First-principles data

Compound  Space group  Method  Reflectivity (450 nm) [%]  Reflectivity (550 nm) [%]  Reflectivity (633 nm) [%]  Reflectivity (650 nm) [%]
Ti$_3$Ga$_2$Al  C2/c, #15  DFT (r2SCAN)  53  54  54  54